compound	symmetry	system	functional	DOS near E$_F$ (about ±0.2 eV) [states/eV per atom]	average Fermi velocity [10⁵ m/s]	total energy per atom referenced to zero strain [meV per atom]	⟨σ$_∥$⟩ (tension positive) [GPa]
AgHf$_2$	I4/mmm	+3% biaxial strain parallel to (001)	r2SCAN	0.391	4.339	15.22	3.912